gaseous SnH2(C2H4) (name: (ethylene)dihydridotin) was studied in ωB97M-V//ωB97X-D3(BJ), where its Sn 5p character of the orbital vacated on vertical ionization equals 53 %, its Sn 5s character of the orbital vacated on vertical ionization equals 23 %, its H 1s character of the orbital vacated on vertical ionization equals 16 %, its C 2p character of the orbital vacated on vertical ionization equals 7 % and its rms radius of the orbital vacated by ionization without geometry relaxation equals 1.9 Å. Within ωB97M-V//ωB97X-D3(BJ), gaseous SnHMe (name: hydrido(methyl)tin) is found to have a Sn 5p character of the orbital vacated on vertical ionization of 48 %, a Sn 5s character of the orbital vacated on vertical ionization of 21 %, a C 2p character of the orbital vacated on vertical ionization of 16 %, a H 1s character of the orbital vacated on vertical ionization of 11 % and an rms radius of the orbital vacated by ionization without geometry relaxation of 1.9 Å. Within ωB97M-V//ωB97X-D3(BJ), gaseous SnH2 (name: tin dihydride) is found to have a Sn 5p character of the orbital vacated on vertical ionization of 54 %, a H 1s character of the orbital vacated on vertical ionization of 22 %, a Sn 5s character of the orbital vacated on vertical ionization of 22 % and an rms radius of the orbital vacated by ionization without geometry relaxation of 1.8 Å. Within ωB97M-V//ωB97X-D3(BJ), gaseous SnMe2(tBu) (name: (tert-butyl)dimethyltin) is found to have a Sn 5p character of the orbital vacated on vertical ionization of 61 %, a C 2p character of the orbital vacated on vertical ionization of 16 %, a Sn 5s character of the orbital vacated on vertical ionization of 12 %, a H 1s character of the orbital vacated on vertical ionization of 7 % and an rms radius of the orbital vacated by ionization without geometry relaxation of 2.0 Å. gaseous SnH2(NMe3) (name: dihydrido(trimethylamine)tin) was studied in ωB97M-V//ωB97X-D3(BJ), where its Sn 5p character of the orbital vacated on vertical ionization equals 57 %, its Sn 5s character of the orbital vacated on vertical ionization equals 22 %, its H 1s character of the orbital vacated on vertical ionization equals 17 % and its rms radius of the orbital vacated by ionization without geometry relaxation equals 1.9 Å.